Q: What does DFT (r2SCAN) give for sodium-site magnesium in CsNaPH (P3m1, trigonal) (1 in 9)?
A: The total spin moment ms of the cell is 1 μB.

Q: What does r²SCAN+D3(BJ)-ATM give for neutral gallium on the phosphorus site (site 1 of 4) in In6GaP4As3 (P1, triclinic) (28-atom cell) (remark: doubtful)?
A: The total spin moment ms of the cell is 0.218 μB and the largest on-site spin moment is 0.028 μB.

Task: estimate the hybrid DFT (HSE06) result for sulfur-site arsenic (site 2 of 4) in TaMoS2Te2 (P3m1, trigonal) (1 in 12).
Answer: total spin moment ms of the cell 4.904 μB and largest on-site spin moment 0.446 μB

Q: What does r²SCAN+D4 give for Hg substituting for Na in NaLiZnTe2 (P3m1) (1 in 9) (remark: doubtful: the moment doesn't fit the electron count, so bands are partly filled on this k-mesh)?
A: The total spin moment ms of the cell is 0.500 μB and the largest on-site spin moment is 0.158 μB.

Task: estimate the DFT-PBEsol result for a neutral potassium vacancy defect (14-fold site) in K4OBr2 (I4/mmm, tetragonal) (35-atom cell).
Answer: total spin moment ms of the cell 1 μB and largest on-site spin moment 0.180 μB

Task: estimate the DFT (r2SCAN) result for a neutral H interstitial in GeSi11 (R3) (48-atom cell) (remark: doubtful: the moment doesn't fit the electron count, so bands are partly filled on this k-mesh).
Answer: total spin moment ms of the cell 0.725 μB and largest on-site spin moment 0.034 μB

Q: What does PBE0 give for a neutral cesium vacancy defect in cubic CsCdCl3 (40-atom cell) (remark: doubtful)?
A: The total spin moment ms of the cell is 1 μB.

Q: What does DFT-PBEsol give for a neutral F vacancy in BaSiF6 (Fm-3m) (32-atom cell)?
A: The total spin moment ms of the cell is 1 μB and the largest on-site spin moment is 0.118 μB.